Computed values

orthorhombic Mg3V2O8 (Cmce), uniaxially strained by +1.2% along [001]; HSE06; computed band gap 4.95 eV [measured: unstrained Mg3V2O8 (Cmce): optical gap 3.85 eV (fundamental absorption boundary, optical absorption)]
monoclinic In3SbS3 (Cm); optB86b-vdW (remark: doubtful: it includes the strain energy of another functional's geometry); formation energy -0.40 eV per atom
tetragonal PdAuAgCu (P4mm); r²SCAN; formation energy -0.10 eV per atom
monoclinic CsInCl2 (C2/c); r²SCAN; formation energy -1.62 eV per atom